DFT results

Task: estimate the r2SCAN+rVV10 result for ZnSnSe2 (Pmn21).
Answer: density ρ 5.62 g/cc, energy above the lowest-energy combination of other phases 26 meV atom⁻¹ and cohesive energy per atom 3.27 eV atom⁻¹

Q: What does r2SCAN+rVV10 give for WNiCu₂S₅ (No. 113)?
A: The density ρ is 4.90 g/cc, the energy above the lowest-energy combination of other phases is 77 meV atom⁻¹, the cohesive energy per atom is 4.58 eV atom⁻¹ and the total density of states (TDOS) at E_F is 0.20 per eV per atom.

Q: What does r2SCAN+rVV10 give for NiAgZnBi2 (P1)?
A: The density ρ is 9.50 g/cc, the energy above the lowest-energy combination of other phases is 67 meV atom⁻¹, the cohesive energy per atom is 3.01 eV atom⁻¹ and the total density of states (TDOS) at E_F is 0.27 per eV per atom.

Q: What does r²SCAN give for In5Si2 (R-3m)?
A: The density ρ is 5.73 g/cc, the cohesive energy per atom is 2.98 eV atom⁻¹ and the total density of states (TDOS) at E_F is 0.28 per eV per atom.

Q: What does r²SCAN give for Cu4WO5 (Cm)?
A: The density ρ is 6.55 g/cc, the energy above the lowest-energy combination of other phases is 33 meV atom⁻¹ and the cohesive energy per atom is 4.98 eV atom⁻¹.

Task: estimate the r²SCAN result for NaCuSn2F10·2H2O (P1).
Answer: density ρ 3.72 g/cc, energy above the lowest-energy combination of other phases 45 meV atom⁻¹ and cohesive energy per atom 3.85 eV atom⁻¹

Q: What does r²SCAN give for Cr₄Si₃ (No. 33)?
A: The density ρ is 5.66 g/cc, the energy above the lowest-energy combination of other phases is 37 meV atom⁻¹, the cohesive energy per atom is 4.18 eV atom⁻¹ and the total density of states (TDOS) at E_F is 0.39 per eV per atom.

Task: estimate the r²SCAN result for Mn2TiTe4 (Cmmm).
Answer: density ρ 5.84 g/cc, energy above the lowest-energy combination of other phases 85 meV atom⁻¹, cohesive energy per atom 3.50 eV atom⁻¹ and total density of states (TDOS) at E_F 0.12 per eV per atom

Q: What does r²SCAN give for LiB₂H₇ (No. 91)?
A: The density ρ is 0.67 g/cc, the energy above the lowest-energy combination of other phases is 61 meV atom⁻¹ and the cohesive energy per atom is 3.24 eV atom⁻¹.

Q: What does r²SCAN give for Cu₉Ge (No. 5)?
A: The density ρ is 9.09 g/cc, the energy above the lowest-energy combination of other phases is 2 meV atom⁻¹, the cohesive energy per atom is 3.89 eV atom⁻¹ and the total density of states (TDOS) at E_F is 0.25 per eV per atom.

Task: estimate the r2SCAN+U result for Ni2GeO4 (Fd-3m).
Answer: density ρ 6.03 g/cc and energy above the lowest-energy combination of other phases -49 meV atom⁻¹

Q: What does r2SCAN+rVV10 give for Tm2GeTe4 (P2/c)?
A: The density ρ is 6.99 g/cc and the energy above the lowest-energy combination of other phases is 22 meV atom⁻¹.

Task: estimate the r²SCAN result for RuSi₃ (No. 1).
Answer: density ρ 4.94 g/cc and energy above the lowest-energy combination of other phases 91 meV atom⁻¹

Task: estimate the r²SCAN result for Co₆B (No. 11).
Answer: density ρ 8.60 g/cc, energy above the lowest-energy combination of other phases 21 meV atom⁻¹, cohesive energy per atom 5.00 eV atom⁻¹ and total density of states (TDOS) at E_F 0.74 per eV per atom

Q: What does r²SCAN give for NbBa₃As₃O (No. 62)?
A: The density ρ is 4.77 g/cc and the energy above the lowest-energy combination of other phases is -80 meV atom⁻¹.

Q: What does r2SCAN+rVV10 give for SnSc₂Te₅ (No. 12)?
A: The density ρ is 5.62 g/cc, the energy above the lowest-energy combination of other phases is 79 meV atom⁻¹, the cohesive energy per atom is 3.95 eV atom⁻¹ and the total density of states (TDOS) at E_F is 0.20 per eV per atom.